First-principles data

formula & symmetry & case & theory & remark & substitutional energy [eV] \\
\hline
Sc$_{3}$Pd$_{7}$ & No. 2 & Co substitutional on Pd (site 4 of 4), on 1 of 21 sublattice sites & r²SCAN & doubtful & 1.37 \\
NbIr & P4/mmm & Re substituting for Ir, 1 in 16 & r²SCAN+SOC & doubtful: it includes the strain energy of another functional's geometry & 1.67 \\
Zr$_{2}$Ni$_{12}$Si$_{7}$ & No. 147 & Ga substitutional on Si (6-fold site), on 1 of 14 sublattice sites & r²SCAN+rVV10 & - & 0.26 \\
CuCoSnS4 & Imma & Al substituting for Co, 1 in 4 & PET-OMat-S (machine-learned potential) & - & -1.79 \\
InGa$_{2}$P$_{3}$ & No. 6 & Se substitutional on P (site 6 of 6), on 1 of 12 sublattice sites & MACE-MPA-0 (machine-learned potential) & - & -0.22 \\
BaCu$_{2}$O$_{2}$ & No. 141 & Hf substitutional on Cu, on 1 of 12 sublattice sites & SevenNet-l3i5 (machine-learned potential) & - & -1.02 \\
Y$_{2}$Pd$_{5}$Cu$_{5}$ & No. 47 & Cd substitutional on Pd (next to 4 Cu, 5 Pd and 3 Y), on 1 of 10 sublattice sites & r²SCAN & - & 0.86 \\
TiMo$_{3}$Se$_{7}$Te & No. 1 & S substitutional on Se (site 3 of 7), on 1 of 14 sublattice sites & HSE06+D3(BJ) & - & -0.39 \\
Nb6VAl & Pm-3 & Hf substituting for V, 1 in 4 & PET-OMat-S (machine-learned potential) & - & 0.21 \\
Pt$_{4}$Ni$_{2}$GeSi$_{2}$ & No. 6 & Sb substitutional on Si (site 2 of 2), on 1 of 8 sublattice sites & PET-OMat-S (machine-learned potential) & - & 1.85 \\
cubic HfV$_{2}$O$_{7}$ & No. 205 & C substitutional on O (next to 2 V), on 1 of 28 sublattice sites & GGA-PBEsol & - & 7.85 \\
ZrNb3Al2C2 & P3m1 & N substituting for C (next to 3 Nb and 3 Zr), 1 in 8 & HSE & - & -1.14 \\
Hf$_{2}$ZrS$_{3}$Se$_{3}$ & No. 146 & vanadium substitutional on Zr, on 1 of 4 sublattice sites & MACE-MPA-0 (machine-learned potential) & doubtful: it includes the strain energy of another functional's geometry & 2.44 \\
cubic RbMgCl$_{3}$ & - & Pb substitutional on Mg, on 1 of 7 sublattice sites & r²SCAN & - & 2.90 \\
B2 TiRu & - & Be substitutional on Ru, on 1 of 16 sublattice sites & r²SCAN & doubtful: it includes the strain energy of another functional's geometry & 1.61 \\
ZnMn3O7 & R-3 & Li substituting for Zn, 1 in 4 & GGA-PBEsol & not the ground state & -0.23 \\
Zn$_{3}$N$_{2}$ & No. 206 & Al substitutional on Zn, on 1 of 24 sublattice sites & GGA-PBEsol & doubtful & -1.78 \\
BiBr & No. 2 & Sn substitutional on Bi (site 1 of 4), on 1 of 16 sublattice sites & DFT-LDA & doubtful: it includes the strain energy of another functional's geometry & 0.29 \\
B$_{6}$As$_{5}$Sb & No. 6 & Ga substitutional on B (site 6 of 6), on 1 of 24 sublattice sites & r²SCAN & - & 0.53 \\
W$_{3}$Ru & No. 223 & Nb substitutional on W, on 1 of 24 sublattice sites & r²SCAN+SOC & - & -0.52 \\
Ba$_{3}$NiO$_{4}$ & No. 167 & S substitutional on O (next to 6 Ba), on 1 of 16 sublattice sites & r²SCAN & - & 1.93 \\
InSb & No. 156 & S substitutional on Sb, on 1 of 18 sublattice sites & GGA-PBEsol & doubtful & -0.34 \\
SiO$_{2}$ & No. 122 & Pt substitutional on Si, on 1 of 16 sublattice sites & r²SCAN & - & 11.10 \\
Y2IrNi3As4 & P-4m2 & Si substituting for As (site 1 of 3), 1 in 16 & PET-OMat-S (machine-learned potential) & - & -0.23 \\
Cu3AsS4 & I-42m & Pb substituting for As, 1 in 4 & optB88-vdW & doubtful: it includes the strain energy of another functional's geometry & -0.44 \\
Nb$_{3}$Al$_{2}$C & No. 213 & O substitutional on C, on 1 of 4 sublattice sites & MS-PBEl & - & -2.32 \\
AuAg$_{12}$Sn$_{3}$ & No. 38 & Ga substitutional on Sn (site 1 of 2), on 1 of 6 sublattice sites & SOGGA & doubtful: it includes the strain energy of another functional's geometry & 0.11 \\
GaAl$_{3}$P$_{4}$ & No. 25 & Zn substitutional on Al (site 1 of 2), on 1 of 12 sublattice sites & vdW-DF-C09 & doubtful: it includes the strain energy of another functional's geometry & 1.73 \\
B20 PdAl & - & Zr substitutional on Pd, on 1 of 16 sublattice sites & r²SCAN & doubtful & 2.37 \\
PtAgF$_{4}$ & No. 69 & Ir substitutional on Pt, on 1 of 4 sublattice sites & GGA-PBEsol & - & 0.14 \\
La2Pt4CuSi3 & C222 & In substituting for Si (5-fold site), 1 in 9 & N12 & doubtful: it includes the strain energy of another functional's geometry & 1.22 \\
In$_{4}$N$_{2}$PAs & No. 156 & Te substitutional on P, on 1 of 4 sublattice sites & PET-MAD-S 1.6 (machine-learned potential) & - & 0.54 \\